tetragonal LiO2Cl in P42/ncm, No. 138, atomically thin sheet, thickness of 3 layers / r2SCAN / orientationally averaged effective hole mass (harmonic average) 3.169 m_0
(100)-oriented monoclinic Ag2GaAl6 surface in C2/m, No. 12, 16.9-Å-thick slab / PBEsol / surface energy γ 1.13 J/m²
(101)-oriented tetragonal Ag7Cu3 surface in P4/mmm, No. 123, 8.5-Å-thick slab / r2SCAN+SOC / work function φ 4.22 eV
(010)-oriented monoclinic TiWNi2Si2 surface in P21/m, No. 11, 9.0-Å-thick slab / r2SCAN / DOS near EF (about ±0.2 eV) 0.646 states/eV per atom
orthorhombic Ti2TaAl3 in Cmmm, No. 65, v_Ti[0], relative to the pure elements, supercell of 36 atoms / r2SCAN+D3(BJ) (remark: doubtful: it includes the strain energy of another functional's geometry) / defect formation enthalpy ΔHf 2.69 eV
(10-10)-oriented trigonal Rb2LiCrI6 surface in P-3m1, No. 164, 20.5-Å-thick slab / HISS / calculated band gap 2.28 eV
AuCu3Al2 in I41/amd / r2SCAN / lattice parameter along the a axis 3.738 Å / unit cell dimension c 23.05 Å / D_calc 9.109 g/cm^3 / average nearest-neighbor distance 2.600 Å / shortest nearest-neighbor distance 2.522 Å
Cr12SnSi3 in Fm-3 / r2SCAN / formation enthalpy 0.02 eV/atom